DFT results

[AFQMC on cohesion (with the RPA's size correction)] fluorite cadmium(II) fluoride: atomisation energy per atom calculated with AFQMC = 3.43 eV atom⁻¹, relative correlation contribution to the cohesive energy = 32 %; vs experiment: cohesive energy 229.8 kcal/mol
[r2SCAN] Ge2SnZr (No. 74): theoretical density = 7.05 g/cc, energy relative to competing phases = 71 meV atom⁻¹, E_coh = 4.58 eV atom⁻¹, density of states at the Fermi level = 0.33 per eV per atom
[r²SCAN+U+rVV10] CoSnF7 (C2221): volume = 12 Å³ per atom
[r2SCAN] K3Tm(PO4)2 (P21/m): E_form = -2.8 eV atom⁻¹